Computed values

When an O atom (neighbours Ga at 1.93 Å (which has 4 O), Ga at 2.00 Å (6 O), In at 2.23 Å (5 O), In at 2.55 Å (5 O); 2.48 Å from the defect) at an O vacancy (charge 0; the missing O was bonded to 1 In, 1 Ga and 2 Zn; nearest metals Zn at 1.8 Å, Ga at 1.9 Å, In at 2.0 Å, Zn at 2.5 Å and Zn at 3.7 Å) in non-crystalline InGaZnO4 formed by cooling at 270 kelvin per picosecond (broadening = 1 eV, energy calibrated to expt. ZnO peak) is calculated with r2SCAN with a full core hole (remark: such values missed their lab check; a learned potential made the glass), the onset of the O K-edge absorption (where the cross-section reaches 0.25 Mb) is 531.11 eV, the centroid of the O K-edge absorption (over 528 to 548 eV) is 538.53 eV, the peak energy of the O K-edge absorption (1st of 3 peaks) is 533.7 eV, the peak energy of the O K-edge absorption (2nd of 3 peaks) is 537.7 eV and the peak energy of the O K-edge absorption (3rd of 3 peaks) is 539.5 eV. When an O atom (neighbours In at 2.12 Å (which has 5 O), In at 2.17 Å (6 O), In at 2.20 Å (6 O), In at 2.30 Å (6 O)) in amorphous indium-gallium oxide (1:1 In:Ga) (quenched sample no. 3, free of defects, convolved with a 1 eV broadening function, energies calibrated on the observed peak of ZnO) is calculated with r2SCAN with a full core hole (remark: such values missed their lab check; a learned potential made the glass), the onset of the O K-edge absorption (where the cross-section reaches 0.25 Mb) is 531.87 eV, the centroid of the O K-edge absorption (over 528 to 548 eV) is 538.16 eV, the peak energy of the O K-edge absorption (1st of 3 peaks) is 533.3 eV, the peak energy of the O K-edge absorption (2nd of 3 peaks) is 536.4 eV and the peak energy of the O K-edge absorption (3rd of 3 peaks) is 538.8 eV. We ran r2SCAN with half a core hole on an O atom (neighbours Ga at 1.86 Å (which has 4 O), Ga at 1.87 Å (5 O), Ga at 1.93 Å (5 O)) in Ga2O3 with an amorphous structure (quenched sample no. 4, free of defects, convolved with a 1 eV broadening function, energies calibrated on the observed peak of ZnO) (remark: such values missed their lab check; a learned potential made the glass) and found that its onset of the O K-edge absorption (where the cross-section reaches 0.25 Mb) is 532.97 eV, its centroid of the O K-edge absorption (over 528 to 548 eV) is 539.35 eV, its peak energy of the O K-edge absorption (1st of 2 peaks) is 534.7 eV and its peak energy of the O K-edge absorption (2nd of 2 peaks) is 541.0 eV. We ran r2SCAN with half a core hole on an O atom (neighbours Zn at 1.91 Å (which has 4 O), Zn at 1.98 Å (4 O), In at 2.10 Å (4 O); 1.74 Å from the defect) at an O vacancy (charge +2; the missing O was bonded to 2 In and 2 Zn; nearest metals In at 2.2 Å, Zn at 2.2 Å, Zn at 2.2 Å, In at 2.3 Å and Zn at 3.6 Å) in amorphous InGaZnO_x (In/Ga/Zn molar ratio 5/1/6) (broadening = 1 eV, energy calibrated to expt. ZnO peak) (remark: such values missed their lab check; a learned potential made the glass; includes a lasting rearrangement of the glass) and found that its onset of the O K-edge absorption (where the cross-section reaches 0.25 Mb) is 531.06 eV, its centroid of the O K-edge absorption (over 528 to 548 eV) is 538.42 eV, its peak energy of the O K-edge absorption (1st of 5 peaks) is 534.1 eV, its peak energy of the O K-edge absorption (2nd of 5 peaks) is 536.2 eV, its peak energy of the O K-edge absorption (3rd of 5 peaks) is 539.5 eV and its peak energy of the O K-edge absorption (4th of 5 peaks) is 541.4 eV. When an O atom (neighbours Ga at 1.85 Å (which has 4 O), Ga at 1.86 Å (5 O), In at 2.23 Å (6 O)) in amorphous InGaZnO_x (In/Ga/Zn molar ratio 1/2/1) (quenched sample no. 1, free of defects, convolved with a 1 eV broadening function, energies calibrated on the observed peak of ZnO) is calculated with LAK with a full core hole on r2SCAN geometries (remark: such values missed their lab check; a learned potential made the glass), the onset of the O K-edge absorption (where the cross-section reaches 0.25 Mb) is 532.10 eV, the centroid of the O K-edge absorption (over 528 to 548 eV) is 538.50 eV, the peak energy of the O K-edge absorption (1st of 2 peaks) is 533.5 eV and the peak energy of the O K-edge absorption (2nd of 2 peaks) is 537.3 eV. When an O atom (neighbours Zn at 1.94 Å (which has 4 O), Zn at 2.00 Å (4 O), In at 2.12 Å (6 O), In at 2.15 Å (6 O)) in amorphous indium-zinc oxide (1:3 In:Zn) (quenched sample no. 4, free of defects, convolved with a 1 eV broadening function, energies calibrated on the observed peak of ZnO) is calculated with r2SCAN with a full core hole (remark: such values missed their lab check; a learned potential made the glass), the onset of the O K-edge absorption (where the cross-section reaches 0.25 Mb) is 532.41 eV, the centroid of the O K-edge absorption (over 528 to 548 eV) is 538.52 eV, the peak energy of the O K-edge absorption (1st of 2 peaks) is 534.3 eV and the peak energy of the O K-edge absorption (2nd of 2 peaks) is 538.2 eV. When an O atom (neighbours In at 2.06 Å (which has 5 O), In at 2.17 Å (5 O), In at 2.23 Å (5 O), In at 2.45 Å (6 O)) in amorphous In2O3 (defect-free, quenched sample 2, 1 eV broadening, energy scale calibrated to ZnO's measured peak) is calculated with r2SCAN with a full core hole (remark: such values missed their lab check; a learned potential made the glass), the onset of the O K-edge absorption (where the cross-section reaches 0.25 Mb) is 531.39 eV, the centroid of the O K-edge absorption (over 528 to 548 eV) is 538.09 eV, the peak energy of the O K-edge absorption (1st of 2 peaks) is 533.3 eV and the peak energy of the O K-edge absorption (2nd of 2 peaks) is 537.1 eV. We ran LAK with a full core hole on r2SCAN geometries on an O atom (neighbours Ga at 1.85 Å (which has 5 O), In at 2.08 Å (6 O), In at 2.13 Å (6 O)) in amorphous InGaZnO_x (In/Ga/Zn molar ratio 2/1/1) (quenched sample no. 2, free of defects, convolved with a 1 eV broadening function, energies calibrated on the observed peak of ZnO) (remark: such values missed their lab check; a learned potential made the glass) and found that its onset of the O K-edge absorption (where the cross-section reaches 0.25 Mb) is 532.08 eV, its centroid of the O K-edge absorption (over 528 to 548 eV) is 539.08 eV, its peak energy of the O K-edge absorption (1st of 3 peaks) is 533.6 eV, its peak energy of the O K-edge absorption (2nd of 3 peaks) is 538.9 eV and its peak energy of the O K-edge absorption (3rd of 3 peaks) is 540.8 eV. We ran r2SCAN with a full core hole on an O atom (neighbours In at 2.13 Å (which has 5 O), In at 2.20 Å (6 O), In at 2.22 Å (5 O), In at 2.52 Å (6 O); 2.34 Å from the defect) at an O vacancy (charge +2; the missing O was bonded to 3 In and 1 Zn; nearest metals In at 2.1 Å, Zn at 2.1 Å, In at 2.3 Å, In at 2.7 Å and In at 3.3 Å) in amorphous InGaZnO_x (In/Ga/Zn molar ratio 2/1/2) (broadening = 1 eV, energy calibrated to expt. ZnO peak) (remark: such values missed their lab check; a learned potential made the glass) and found that its onset of the O K-edge absorption (where the cross-section reaches 0.25 Mb) is 530.96 eV, its centroid of the O K-edge absorption (over 528 to 548 eV) is 538.20 eV, its peak energy of the O K-edge absorption (1st of 4 peaks) is 532.7 eV, its peak energy of the O K-edge absorption (2nd of 4 peaks) is 535.5 eV, its peak energy of the O K-edge absorption (3rd of 4 peaks) is 538.4 eV and its peak energy of the O K-edge absorption (4th of 4 peaks) is 543.0 eV. When an O atom (of a hydroxyl; neighbours In at 2.24 Å (which has 6 O), In at 2.28 Å (6 O), In at 2.36 Å (6 O); H at 0.974 Å; 0.97 Å from the defect) at interstitial H (charge +1; as a hydroxyl; nearest metals In at 2.5 Å, In at 2.6 Å, In at 2.7 Å, In at 2.9 Å and In at 3.1 Å) in amorphous InGaZnO_x (In/Ga/Zn molar ratio 10/1/1) (broadening = 1 eV, energy calibrated to expt. ZnO peak) is calculated with r2SCAN with a full core hole (remark: such values missed their lab check; a learned potential made the glass; includes a lasting rearrangement of the glass), the onset of the O K-edge absorption (where the cross-section reaches 0.25 Mb) is 533.49 eV, the centroid of the O K-edge absorption (over 528 to 548 eV) is 538.97 eV and the peak energy of the O K-edge absorption (the only peak) is 535.7 eV.